DFT results

[r²SCAN] Mo5Si2 in Pmmm: density ρ = 8.76 g/cm³, decomposition energy (negative if stable) = 92 meV atom⁻¹, E_coh = 5.61 eV atom⁻¹, D(EF) = 0.49 per eV per atom
[r²SCAN+U] La3MoO6(0001) slab in R-3 (remark: perhaps lowered by a distortion): surface formation energy = 1.03 J/m²